r2SCAN+rVV10 predicts that SrGeSe2 (P21/c) has a G-modulus of 15 GPa and an E of 38 GPa.
HSE06 hybrid DFT gives SmCuAsO (P4/nmm) a D_calc of 7.45 g/cm3 and a formation energy ΔEcp relative to the most competing phases of 43 meV atom⁻¹.
r2SCAN+rVV10 gives a neutral vacancy on the Se sublattice in CsAsSe3 (P21) a vacancy-induced Δμ_tot of 0.00 μB.
r2SCAN meta-GGA gives barium dititanate (BaTi2O5) (C2) a r2SCAN-calculated ε_inf of 4.89.
r2SCAN meta-GGA gives Ba24Zr5MoO36 (P-3) (remark: the magnetic order is undecided) a highest magnetic moment on any atom of 1.01 μB, a spontaneous magnetization of 0.02 T and an energy of the lowest non-ferromagnetic order relative to the ferromagnetic state of 0.0 meV per magnetic atom.
HSE06, as a correction to r2SCAN+rVV10 gives wolframite-type manganese molybdate (010) a HSE06-calculated ionization energy (IE) of 6.11 eV and an E_vac − E_CBM (HSE06, most stable face) of 3.96 eV.
HSE06, as a correction to r2SCAN+rVV10 gives the (110) surface of Mg2HgZnSe4 (I-42m) (remark: from the mean of two faces 0.4 eV apart) a HSE06-calculated ionization energy (IE) of 6.48 eV and a HSE06 electron affinity of 4.35 eV.
r2SCAN meta-GGA predicts that Ba11Sr4AgO16 (310) (I4/mmm) has a surface energy σ of 0.50 J m⁻².